DFT results

- antiferrodistortive SrTiO3, (V_{O} + V_{Sr}) complex, charge +1, spin 1/2, on the O site with 4 Sr and 2 Ti at a mean 2.49 Å, about C1 symmetry, nucleus: Sr with 11 O at 2.58 to 2.82 Å, 2.58 Å from the atom with the most spin: HSE06 (remark: this charge is never the stable one; some of the distortion may be the host's own; the isotropic part lacks core polarization) isotropic ⁸⁷Sr hyperfine coupling a 6.28 MHz, axial ⁸⁷Sr hyperfine coupling b (A∥ = a + 2b) -0.46 MHz